Simulation summary

Ba3Si6O9N4 (No. 143) by r2SCAN meta-GGA → maximum polar-mode LO frequency ω_LO 1105 cm-1
cubic perovskite LiBaH3 by r2SCAN meta-GGA → maximum polar-mode LO frequency ω_LO 992 cm-1
Co2(SeO3)F2 (No. 62) by r2SCAN+U and HSE06 → maximum polar-mode LO frequency ω_LO 816 cm-1
ordered Hf0.5Ti0.5F3 (No. 166) by r2SCAN+U and HSE06 → maximum polar-mode LO frequency ω_LO 621 cm-1
InTa7O19 (No. 188) by r2SCAN meta-GGA → maximum polar-mode LO frequency ω_LO 996 cm-1
AgIn2PSe2 (No. 119) by r2SCAN and r2SCAN+rVV10 → maximum polar-mode LO frequency ω_LO 329 cm-1
BTe (No. 166) by r2SCAN and r2SCAN+rVV10 → maximum polar-mode LO frequency ω_LO 521 cm-1
Sr2CaMoN4 (No. 31) by r2SCAN meta-GGA → maximum polar-mode LO frequency ω_LO 861 cm-1
melilite-type Eu2MnSi2O7 by PBEsol+U → maximum polar-mode LO frequency ω_LO 1036 cm-1
orthorhombic Cu8GeS6 by r2SCAN meta-GGA → maximum polar-mode LO frequency ω_LO 460 cm-1
Ce2N2Se (P-3m1) by r2SCAN meta-GGA → maximum polar-mode LO frequency ω_LO 566 cm-1
Ba4AgCuO6 (No. 63) by r2SCAN meta-GGA → maximum polar-mode LO frequency ω_LO 610 cm-1
Li3BO3 (P21/c) by r2SCAN meta-GGA → maximum polar-mode LO frequency ω_LO 1406 cm-1
Ag2Cr2SbS6 (No. 12) by r2SCAN and HSE06 → maximum polar-mode LO frequency ω_LO 398 cm-1
C9H7BrCuN3O2 (No. 2) by r2SCAN and r2SCAN+rVV10 → maximum polar-mode LO frequency ω_LO 3249 cm-1
LaAgTiO4 (No. 129) by r2SCAN meta-GGA → maximum polar-mode LO frequency ω_LO 845 cm-1
GaVO3 (No. 11) by r2SCAN+U and HSE06 → maximum polar-mode LO frequency ω_LO 777 cm-1
InHf3F15 (No. 167) by r2SCAN meta-GGA → maximum polar-mode LO frequency ω_LO 615 cm-1
La3AgSiS7 (No. 173) by r2SCAN meta-GGA → maximum polar-mode LO frequency ω_LO 560 cm-1
Sr2PrSbO6 (P21/c) by r2SCAN meta-GGA → maximum polar-mode LO frequency ω_LO 689 cm-1
Cu2Al2TeSe3 (C2) by r2SCAN meta-GGA → maximum polar-mode LO frequency ω_LO 374 cm-1
K2TiO3 (No. 63) by r2SCAN meta-GGA → maximum polar-mode LO frequency ω_LO 858 cm-1
BaV2O6 (No. 12) by r2SCAN meta-GGA → maximum polar-mode LO frequency ω_LO 1040 cm-1
elpasolite Cs2NaBiF6 (Fm-3m) by r2SCAN meta-GGA → maximum polar-mode LO frequency ω_LO 389 cm-1